| Crystal | Space group | Method | Harmonic average of the effective mass of holes over crystal directions [m0] |
|---|---|---|---|
| GeSSe | Pccm | MN15-L | 2.397 |